an isolated slab with 4 metal-atom layers built from bulk ferroelectric Pca21 Hf$_{0.5}$Zr$_{0.5}$O$_{2}$ in the (100) orientation (polar axis c, Hf and Zr in alternate planes, with 2 × (O replaced by 2 F) on each face per 26 Å² cell) was studied in r2SCAN+rVV10 (remark: not checked against measurements), where its diagonal component of the surface stress tensor along the 5.04 Å cell edge (tension positive) equals 0.40 N/m, its surface stress perpendicular to the 5.04 Å cell edge (tensile positive) equals -0.50 N/m and its magnitude of the shear component of the surface stress along the 5.04 Å axis equals 0.75 N/m. a substrate-free HfO$_{2}$ film 8 cation layers thick, cut parallel to the (112) plane of the tetragonal P42/nmc crystal (indexed on a 3.6 × 3.6 × 5.2 Å cell, with 3 HCl taken up on each face per 36 Å² cell) was studied in r2SCAN+rVV10 (remark: not checked against measurements; it may have no barrier to the lower form; only metastable), where its diagonal component of the surface stress tensor along the 5.04 Å cell edge (tension positive) equals -2.04 N/m, its surface stress perpendicular to the 5.04 Å cell edge (tensile positive) equals -0.58 N/m and its magnitude of the shear component of the surface stress along the 5.04 Å axis equals 0.07 N/m.